First-principles data

| crystal | space group | theory | result | experiment |
|---|---|---|---|---|
| PbRb2GeCl6 | Pc | r²SCAN | density 3.43 g/cm³; energy above competing phases 34 meV/atom; cohesive energy 3.20 eV/atom | - |
| Ca2NiB2N2 | P-4m2 | GGA-PBE | density 3.40 g/cm³; energy above competing phases 171 meV/atom; cohesive energy 5.25 eV/atom; states at Fermi level 0.12 per eV per atom | - |
| In2TeCl6 | Fm-3m | r2SCAN+rVV10 | density 3.79 g/cm³; energy above competing phases 398 meV/atom; cohesive energy 2.64 eV/atom | - |
| Y4N2S3 | P-3m1 | r2SCAN+rVV10 | density 4.45 g/cm³; energy above competing phases 244 meV/atom; cohesive energy 6.05 eV/atom | - |
| YGeS | P4/nmm | r2SCAN+rVV10 | density 5.17 g/cm³; energy above competing phases 42 meV/atom; cohesive energy 5.39 eV/atom; states at Fermi level 0.30 per eV per atom | - |
| SnClF | Pnma | optB86b-vdW | density 4.34 g/cm³; energy above competing phases -8 meV/atom | - |
| Sr3RhSi | P4/nmm | r²SCAN | density 3.58 g/cm³; cohesive energy 3.59 eV/atom | - |
| InTlS2-II | - | r2SCAN+rVV10 | density 6.69 g/cm³; energy above competing phases -41 meV/atom; cohesive energy 3.50 eV/atom | - |
| ThCa2Sb2I2 | R-3m | r2SCAN+rVV10 | density 5.32 g/cm³; energy above competing phases 9 meV/atom; cohesive energy 4.23 eV/atom | - |
| Ga2BeThB | I4mm | r²SCAN | density 8.52 g/cm³; energy above competing phases 295 meV/atom; cohesive energy 4.54 eV/atom; states at Fermi level 0.33 per eV per atom | - |
| TiMgN2 | P-6m2 | r2SCAN+rVV10 | density 3.71 g/cm³; energy above competing phases 211 meV/atom; cohesive energy 5.50 eV/atom | - |
| Ti2Na12SiS12 | P-421c | DFT-LDA | density 2.29 g/cm³ | - |
| cubic perovskite CaCsCl3 | - | r2SCAN+rVV10 | density 3.00 g/cm³; energy above competing phases -19 meV/atom; cohesive energy 4.08 eV/atom | density 2.9 g/cm³ |
| IrRuO4 | Cmmm | r²SCAN | density 9.39 g/cm³; energy above competing phases -4 meV/atom; cohesive energy 5.21 eV/atom; states at Fermi level 0.35 per eV per atom | - |
| Cu3Au-type Ir3Ti | - | r²SCAN | density 18.16 g/cm³; energy above competing phases -109 meV/atom; cohesive energy 7.30 eV/atom; states at Fermi level 0.67 per eV per atom | - |
| AgC2O2 | C2/m | r²SCAN | density 4.08 g/cm³; energy above competing phases 419 meV/atom; cohesive energy 5.16 eV/atom | - |